DFT results

When the (010) surface of Ag2SiTe3 (Imm2) (19.4 Å film) is calculated with PBEsol+D3(BJ), the calculated band gap E_g is 0.00 eV.
When a (100)-oriented HfGa2 surface (Cmmm, No. 65) (7.9 Å film) is calculated with r2SCAN meta-GGA, the DOS within ~0.2 eV of E_F is 0.512 states/eV per atom.
We ran SevenNet-0 (machine-learned potential) on Sr4Li4Cu3AgO8 (Pm, No. 6) and found that its K_0 is 60 GPa.
When the (101) surface of SmCo2Ge2 (I4/mmm) (3.7 Å film) is calculated with DFT (PBEsol), the work function φ is 4.65 eV.
When Vac_Cl (q = 0) in cubic cesium silver iron chloride (40-atom cell, from the pure elements) is calculated with MACE-MPA-0 (machine-learned potential) (remark: not the ground state), the formation enthalpy is 1.04 eV.
We ran PET-MAD-S 1.6 (machine-learned potential) on MgCd2Se3 (P3m1) and found that its atomic volume is 28.0 A^3/atom.
We ran optB88-vdW on a (100)-oriented Ba2TiSe4 surface (I4/mmm, No. 139) (12.3 Å film) (remark: doubtful: the cell's symmetry or starting geometry may have kept it from a lower structure) and found that its ionisation energy is 4.48 eV.
When Vac_Ba (q = 0) in Ba2PbB6O12 (R-3, No. 148) (42-atom cell) is calculated with AM05 (remark: doubtful), the calculated largest E_g near the Fermi energy is 2.322 eV.
We ran DFT (PBEsol) on NiRu2Si2 (Pmma) and found that its atomic volume is 13.5 A^3/atom.
We ran r²SCAN+D4 on Vac_O (q = 0) (site 2 of 4) in Mg6CdZnO8 (C2/m, No. 12) (32-atom cell, from the pure elements) and found that its formation enthalpy is 5.08 eV.
When KLiAg2I4 (I222) is calculated with r2SCAN meta-GGA, the unit cell dimension a is 7.668 Å, the length of lattice vector b is 8.321 Å, the unit-cell edge length c is 8.972 Å, the theoretical density is 4.464 g/cm³, the mean nearest-neighbor separation is 2.825 Å and the mean nearest-neighbour (NN) distance of lithium for a coordination number of 4 is 2.766 Å.
When NaLi3Be4Sb4 (I4mm, No. 107) is calculated with HSE06 hybrid DFT, the theoretical density is 4.154 g/cm³, the mean nearest-neighbor separation is 2.677 Å, the unit cell dimension a is 5.767 Å, the unit-cell edge length c is 13.63 Å, the mean nearest-neighbour (NN) distance of sodium for a coordination number of 9 is 3.065 Å and the mean nearest-neighbour (NN) distance of lithium for a coordination number of 9 is 3.019 Å.